Computed values

At the HSE06-D3(BJ)//r²SCAN+rVV10 level, gaseous AlF2(C2H5) (remark: only r2SCAN+rVV10 has a lab check's verdict) shows a ΔE for 2 monomers → dimer, per dimer of -2.00 eV.

At the rev-vdW-DF2//r²SCAN+rVV10 level, gaseous In(OCH3)3 (remark: only r2SCAN+rVV10 has a lab check's verdict) shows a ΔE for 2 monomers → dimer, per dimer of -1.99 eV.

According to r²SCAN+rVV10, gaseous GaHF2 has a ΔE for 2 monomers → dimer, per dimer of -1.89 eV.